Calculated properties

According to HSE06 hybrid DFT, Bi substituting for Sc in scheelite-type ScVO4 (space group I41/a) (1 in 8) has a unit cell dimension a of 4.869 Å, a c of 10.78 Å, a mean dopant–neighbour distance over the 8 closest atoms of 2.386 Å and an atomic volume change ΔΩ/Ω_0 of 2.653 %. At the r2SCAN meta-GGA level, a silicon substitutional on indium in Ti4AuInN2 (space group P-6m2) (sublattice concentration 1/4) shows an average DOS within approximately ±0.4 eV of the Fermi level of 0.473 states/eV per atom. According to r²SCAN-L, neutral iron on the aluminum site in FeAlO4 (space group I41md) (supercell size: 36 atoms) (remark: not the ground state) has a calculated energy gap between occupied and unoccupied states of 0.000 eV. At the HSE06 hybrid DFT level, a (100)-cut slab of Ti2Al3 (~8 Å thick ({110} of the parent cubic lattice), outermost Al replaced by Mg) shows a calculated bandgap energy of 0.00 eV. At the rVV10 level, an ultrathin sheet of PbCdBr2I2 (space group C2/m) (3-layer) shows a directional harmonic mean hole mass ⟨1/m_h*⟩⁻¹ of 0.672 m_e. According to HSE06 hybrid DFT, FrZnI3 (space group Cmc21) has a volume per atom of 49.8 Å³ per atom. At the rev-vdW-DF2 level, neutral titanium on the tantalum site in TiTa2NbMo4 (space group R-3m) (supercell size: 32 atoms) shows an average DOS within approximately ±0.4 eV of the Fermi level of 1.057 states/eV per atom. At the r²SCAN+SOC level, SrCaPt2Al6 (space group Amm2) shows a volume per atom of 20.2 Å³ per atom. According to r2SCAN meta-GGA, a rubidium substitutional on cesium in Cs2SrCdAs2 (space group P-4m2) (sublattice concentration 1/8) has a unit cell dimension a of 5.011 Å, a c of 8.523 Å, a mean dopant–neighbour distance over the 13 closest atoms of 3.982 Å and an atomic volume change ΔΩ/Ω_0 of -0.701 %. According to SCAN+rVV10, the (001) surface of PbO2 (space group Pnnm) (8.5 Å film) has an electron affinity χ of 6.74 eV. At the HSE06 hybrid DFT level, Ba2Sr2Au4As3P (space group C2) shows a volume per atom of 26.0 Å³ per atom. According to r2SCAN meta-GGA, a germanium substitutional on arsenic in CaCu2As2 (space group P-3m1) (sublattice concentration 1/18) has a unit cell dimension a of 4.048 Å, a c of 6.748 Å, a mean dopant–neighbour distance over the 4 closest atoms of 2.414 Å and an atomic volume change ΔΩ/Ω_0 of 0.205 %. According to r2SCAN meta-GGA, the (010) surface plane of orthogersdorffite (NiAsS) (16.8-Å-thick slab) has a calculated bandgap energy of 0.00 eV. At the r²SCAN+SOC level, a neutral palladium vacancy (site 4 of 4) in Mg2TaPd9 (space group P4/mmm) (24-atom cell, μ_i = μ_i(pure element)) (remark: doubtful: it includes the strain energy of another functional's geometry) shows an E_form of 1.83 eV. According to r2SCAN meta-GGA, Pb2CdHgSn4Se8 (space group P2/m) has a volume per atom of 26.9 Å³ per atom. According to vdW-DF3-opt2, a (100)-cut slab of W2RuNi (approximately 8 Å in thickness, {110}-oriented in the parent tetragonal frame, iridium in place of the outermost nickel) has a work function φ of 5.09 eV. At the GGA-PBEsol level, SrAuP (space group Immm) (remark: without LO-TO splitting) shows a highest-frequency Γ mode without LO–TO splitting of 348 cm^-1. At the DFT-LDA level, neutral cobalt on the gallium site in L21 HfCo2Ga (supercell size: 32 atoms) shows an average DOS within approximately ±0.4 eV of the Fermi level of 0.842 states/eV per atom, a spin polarisation near the Fermi level of 17.94 %, a net spin magnetic moment per cell of 1.784 Bohr magnetons and a highest spin moment of any atom of 1.101 Bohr magnetons. According to r2SCAN meta-GGA, Sn substituting for As in Na4CdAs2 (space group R-3m) (1 in 14) has a net spin magnetic moment per cell of 1 Bohr magnetons and a highest spin moment of any atom of 0.145 Bohr magnetons. According to r²SCAN+rVV10, a neutral Co vacancy in MnCo2Al (space group P4/mmm) (32-atom cell, from the pure elements) (remark: doubtful: it includes the strain energy of another functional's geometry) has an E_form of 2.06 eV. According to PET-OMat-S (machine-learned potential), Y3PTe2(10-10) surface (space group P-3m1) (10.7-Å-thick slab) has a surface energy per unit area of 0.87 J/m2. According to r2SCAN meta-GGA, a neutral sulfur vacancy (next to 3 Mo and 1 Y) in Chevrel-phase YMo6S8 (space group R-3) (supercell size: 30 atoms) has an average DOS within approximately ±0.4 eV of the Fermi level of 0.347 states/eV per atom. According to r²SCAN+D4, LiAg2PSe4 (space group I-42m) has a formation energy of -0.37 eV/atom. According to HSE06 hybrid DFT, a phosphorus substitutional on silicon (site 5 of 7) in Si7C (space group Pm) (3.57% P doping) has an average DOS within approximately ±0.4 eV of the Fermi level of 0.114 states/eV per atom.